| crystal | space group | system | functional | work function [eV] |
|---|---|---|---|---|
| YPd8Au2 | C2/m | (112) surface | DFT-r2SCAN | 4.76 |
| Ti6GaN3 | P2_1/m | (30-1) facet | DFT-r2SCAN | 4.13 |
| ScSi3 | Cmcm | (131) facet | DFT-r2SCAN | 4.20 |
| Li2Sr2Ni15 | R-3m | (01-12) surface | DFT-r2SCAN | 3.44 |
| Zr3HfN4 | P-3m1 | (10-10) facet | DFT-r2SCAN | 3.11 |
| Zr3N2 | Fddd | (100) surface | r2SCAN+rVV10 | 3.12 |
| CdAg2La | Fm-3m | (110) facet | DFT-r2SCAN | 3.14 |
| Ni4FeGd | P-6m2 | (11-21) facet | DFT-r2SCAN | 4.07 |
| AlReFe2 | P4/mmm | (101) facet | DFT-r2SCAN | 4.36 |
| Pd4YSi2 | P4_2/mnm | (211) facet | DFT-r2SCAN | 4.33 |
| PbZr2N | P6_3/mmc | (10-10) facet | DFT-r2SCAN | 3.27 |
| Al3Ni2Ba | P6/mmm | (11-21) facet, spin polarisation off | DFT-r2SCAN | 1.94 |
| Ga3AuSc4 | P4/mmm | (103) facet | r2SCAN+rVV10 | 3.84 |
| Co4Fe3Si | I4/mmm | (100) facet | DFT-r2SCAN | 4.87 |
| eta-Zn2Ti4N | - | (100) facet | DFT-r2SCAN | 4.07 |
| ZnIrZr2 | Fm-3m | (211) facet | DFT-r2SCAN | 3.85 |
| GaMn5 | C2/m | (011) facet | DFT-r2SCAN | 3.67 |
| BaCa2Al2Si2 | Immm | (011) surface | DFT-r2SCAN | 2.05 |
| VTaHfN | P4/nmm | (001) facet | DFT-r2SCAN | 2.91 |
| Nb2TiB4 | Immm | (114) facet | DFT-r2SCAN | 3.76 |
| ThGe2 (thorium digermanide) | Cmcm | (021) facet | DFT-r2SCAN | 4.23 |
| La2N | R-3m | (0001) facet | DFT-PBEsol | 3.42 |
| Ti5CuSb3 | P63/mcm | (11-20) surface | DFT-r2SCAN | 4.29 |
| RhAgTe4 | P2/m | (111) facet | r2SCAN+rVV10 | 4.95 |
| Pd3Mn2 | I4/mmm | (107) facet | RPBE | 4.41 |
| HfCuSi2 | P4/nmm | (113) surface | DFT-r2SCAN | 4.14 |
| PtTi2ScN | I4/mcm | (100) facet | DFT-r2SCAN | 3.08 |
| In2Ti5N3 | R-3m | (01-12) surface | DFT-PBEsol | 3.72 |
| MnFe4Ga | P-1 | (010) surface | DFT-r2SCAN | 4.08 |
| FeRh4Si2 | Pnma | (100) surface | DFT-r2SCAN | 4.38 |
| BiPbTl3 | C2/m | (201) facet | r2SCAN+rVV10 | 3.71 |
| HfTa4C5 (tetratantalum hafnium pentacarbide) | I4/m | (001) facet | DFT-r2SCAN | 3.38 |